First-principles data

compound & symmetry & method & E_f [eV atom⁻¹] \\
\hline
HfZrN2 & R-3m, No. 166 & r2SCAN meta-GGA & -1.94 \\
LaNbSi & P4/nmm & vdW-DF-cx & -0.56 \\